DFT results

1. In2Se5 [Cc]: r2SCAN+D3(BJ) E_form -0.47 eV atom⁻¹
2. Ti2MoRh [Fm-3m], on the lattice of Ti2MoCo: DFT (PBEsol) average DOS within approximately ±0.2 eV of the Fermi level 0.856 states/eV per atom, average vF 3.591 10⁵ m/s
3. HfZrW2Se2Te6 [Pm]: rev-vdW-DF2 average W-site bond length (6 nearest neighbors) 2.718 Å
4. LaCrH6 [R-3m]: WC (remark: not the ground state) net spin moment 0.38 Bohr magnetons per atom
5. Tl2MnSnTe4 [I-42m], -1% biaxial strain in the (001) plane: GW (G0W0 from r2SCAN) calculated band gap 0.99 eV
6. C3H20N4S10 [Fmm2]: B1WC calculated direct gap Eg,dir 2.552 eV
7. AsCu2K4Sb [Amm2]: DFT (PBEsol) volume 29.3 Å³ per atom
8. CoHf3SSeTi3 [P-6]: HSE06 hybrid DFT calculated band gap 0.00 eV
9. Br6I3KRb2 [C2/m]: r2SCAN meta-GGA E_form -1.19 eV atom⁻¹
10. Mn3Nb2Rh [P6_3/mmc]: HISS (remark: doubtful: it relaxed to a cell whose proportions differ from the given one's by over 8%) volume 13.5 Å³ per atom
11. Ta5Al3 [I4/mcm]: DFT (PBEsol) (remark: doubtful: the average over energy may be far from the value at the Fermi level itself, and can even change the other way) average DOS within approximately ±0.4 eV of the Fermi level 0.673 states/eV per atom
12. Cs2SiH6 [Fm-3m]: DFT (PBEsol) Voigt–Reuss–Hill shear modulus 9.54 GPa, isotropic Young's modulus in the Voigt–Reuss–Hill (VRH) scheme 24.56 GPa, elastic tensor component C11 30.97 GPa, elastic tensor component C12 13.31 GPa, elastic tensor component C44 10.05 GPa
13. InN2Sc [Cm]: LAK calculated direct gap Eg,dir 1.570 eV
14. AlFe3GeSi [P4mm]: r2SCAN meta-GGA volume 11.0 Å³ per atom
15. ClSbSe [P6_3mc]: MACE-MPA-0+D3(BJ) (machine-learned potential) volume 29.3 Å³ per atom
16. AgIn4Ni2 [R-3m]: AM05 E_form -0.05 eV atom⁻¹